DFT results

Experiment gives Ca3(PO4)2 (phase not stated) a cohesive energy of 7278 kJ/mol (298 K, standard enthalpy of atomisation). Experiment gives Ca3(PO4)2 (β, R3c) a density of 3.14 g/cm³. When Ca$_{3}$(PO$_{4}$)$_{2}$ (space group R$\bar{3}$, rhombohedral) is calculated with DFT-r2SCAN, the ρ is 3.48 g/cm^3, the formation energy ΔE$_{cp}$ relative to the most competing phases is 15 meV/atom and the cohesive energy (E$_{coh}$) is 5.87 eV/atom.
We ran DFT-r2SCAN on MgZnMo3N5 (space group P3m1) and found that its ρ is 7.58 g/cm^3, its formation energy ΔE$_{cp}$ relative to the most competing phases is 52 meV/atom, its cohesive energy (E$_{coh}$) is 5.07 eV/atom and its N(E$_{F}$) is 0.19 per eV per atom.
When K$_{2}$Pb(OH)$_{6}$ (space group R$\bar{3}$, rhombohedral) is calculated with r2SCAN+rVV10, the ρ is 4.04 g/cm^3, the formation energy ΔE$_{cp}$ relative to the most competing phases is -28 meV/atom and the cohesive energy (E$_{coh}$) is 3.71 eV/atom.
We ran DFT-r2SCAN on KAlO$_{2}$ (space group I$\bar{4}$2d, tetragonal) and found that its ρ is 2.84 g/cm^3, its formation energy ΔE$_{cp}$ relative to the most competing phases is -146 meV/atom and its cohesive energy (E$_{coh}$) is 5.34 eV/atom.
In experiments on NaI (Fm-3m), the density is 3.67 g/cm³ and the cohesive energy is 2.5 eV per atom (NaCl structure). We ran r2SCAN+rVV10 on NaI (space group Fm$\bar{3}$m, cubic) and found that its ρ is 3.80 g/cm^3, its formation energy ΔE$_{cp}$ relative to the most competing phases is -795 meV/atom and its cohesive energy (E$_{coh}$) is 2.77 eV/atom.
When NaCdP (space group P63/mmc) is calculated with r2SCAN+rVV10, the ρ is 4.21 g/cm^3, the formation energy ΔE$_{cp}$ relative to the most competing phases is 65 meV/atom and the cohesive energy (E$_{coh}$) is 2.38 eV/atom.
We ran r2SCAN+rVV10 on BrCl (space group C2/m, monoclinic) and found that its ρ is 3.39 g/cm^3, its formation energy ΔE$_{cp}$ relative to the most competing phases is 39 meV/atom and its cohesive energy (E$_{coh}$) is 1.49 eV/atom.
When SrBi2 (space group Cmcm) is calculated with DFT-r2SCAN, the ρ is 8.20 g/cm^3, the formation energy ΔE$_{cp}$ relative to the most competing phases is 8 meV/atom, the cohesive energy (E$_{coh}$) is 2.82 eV/atom and the N(E$_{F}$) is 0.29 per eV per atom.